Computed values

Crystal & Space group & Theory & Result \\
\hline
CaMg2Ga6 & P6/mmm & r2SCAN & ω$_p$ 6.74 eV; rms electron group velocity at E$_F$ 10.0 ×10⁵ m/s; electrical resistivity times electron MFP 11.5 ×10⁻¹⁶ Ω m²; smallest intraband plasma frequency 5.59 eV; maximum plasma energy ħω_p 8.59 eV; ρλ product along the best axis 7.59 ×10⁻¹⁶ Ω m² \\
YAgPd$_6$O$_8$ & Pm$\bar{3}$ & r2SCAN & ω$_p$ 1.05 eV; rms electron group velocity at E$_F$ 1.74 ×10⁵ m/s; electrical resistivity times electron MFP 84.6 ×10⁻¹⁶ Ω m² \\
RhPt6Cu5 & Immm & r2SCAN & ω$_p$ 3.48 eV; rms electron group velocity at E$_F$ 2.60 ×10⁵ m/s; electrical resistivity times electron MFP 12.7 ×10⁻¹⁶ Ω m²; smallest intraband plasma frequency 3.36 eV; maximum plasma energy ħω_p 3.69 eV; ρλ product along the best axis 11.4 ×10⁻¹⁶ Ω m² \\
Mg$_5$InGa$_4$ & P4/mmm & r2SCAN & ω$_p$ 9.28 eV; rms electron group velocity at E$_F$ 13.7 ×10⁵ m/s; electrical resistivity times electron MFP 8.23 ×10⁻¹⁶ Ω m²; smallest intraband plasma frequency 9.11 eV; maximum plasma energy ħω_p 9.36 eV; ρλ product along the best axis 8.17 ×10⁻¹⁶ Ω m² \\
LiTi$_3$Se$_6$ & P$\bar{3}$m1 & r²SCAN+rVV10 & ω$_p$ 2.00 eV; rms electron group velocity at E$_F$ 2.61 ×10⁵ m/s; electrical resistivity times electron MFP 35.0 ×10⁻¹⁶ Ω m²; smallest intraband plasma frequency 0.40 eV; maximum plasma energy ħω_p 2.43 eV; ρλ product along the best axis 23.7 ×10⁻¹⁶ Ω m² \\
La$_2$Pd$_6$BSb & R$\bar{3}$m & r2SCAN & ω$_p$ 2.43 eV; rms electron group velocity at E$_F$ 4.04 ×10⁵ m/s; electrical resistivity times electron MFP 36.5 ×10⁻¹⁶ Ω m²; smallest intraband plasma frequency 2.24 eV; maximum plasma energy ħω_p 2.78 eV; ρλ product along the best axis 30.8 ×10⁻¹⁶ Ω m² \\
ZrRhPdAl & F-43m & r2SCAN & ω$_p$ 4.34 eV; rms electron group velocity at E$_F$ 4.21 ×10⁵ m/s; electrical resistivity times electron MFP 11.5 ×10⁻¹⁶ Ω m² \\
Sr$_3$Pt$_3$Cu & C2/m & r2SCAN & ω$_p$ 2.53 eV; rms electron group velocity at E$_F$ 5.02 ×10⁵ m/s; electrical resistivity times electron MFP 40.7 ×10⁻¹⁶ Ω m²; smallest intraband plasma frequency 1.91 eV; maximum plasma energy ħω_p 3.22 eV; ρλ product along the best axis 28.3 ×10⁻¹⁶ Ω m² \\
BaPt$_2$InGa & P4/nmm & r2SCAN & ω$_p$ 4.75 eV; rms electron group velocity at E$_F$ 6.28 ×10⁵ m/s; electrical resistivity times electron MFP 14.2 ×10⁻¹⁶ Ω m²; smallest intraband plasma frequency 3.44 eV; maximum plasma energy ħω_p 5.29 eV; ρλ product along the best axis 11.2 ×10⁻¹⁶ Ω m² \\
CrB-type ZrAl & Cmcm & r2SCAN & ω$_p$ 4.50 eV; rms electron group velocity at E$_F$ 5.12 ×10⁵ m/s; electrical resistivity times electron MFP 13.1 ×10⁻¹⁶ Ω m²; smallest intraband plasma frequency 3.34 eV; maximum plasma energy ħω_p 6.06 eV; ρλ product along the best axis 7.32 ×10⁻¹⁶ Ω m² \\
BaNiCuAl5 & Imm2 & r2SCAN & ω$_p$ 4.83 eV; rms electron group velocity at E$_F$ 7.57 ×10⁵ m/s; electrical resistivity times electron MFP 17.0 ×10⁻¹⁶ Ω m²; smallest intraband plasma frequency 4.28 eV; maximum plasma energy ħω_p 5.70 eV; ρλ product along the best axis 12.5 ×10⁻¹⁶ Ω m² \\
Y3RuSe & P21/m & r²SCAN+rVV10 & ω$_p$ 1.69 eV; rms electron group velocity at E$_F$ 2.03 ×10⁵ m/s; electrical resistivity times electron MFP 40.7 ×10⁻¹⁶ Ω m²; smallest intraband plasma frequency 1.33 eV; maximum plasma energy ħω_p 1.94 eV; ρλ product along the best axis 33.0 ×10⁻¹⁶ Ω m² \\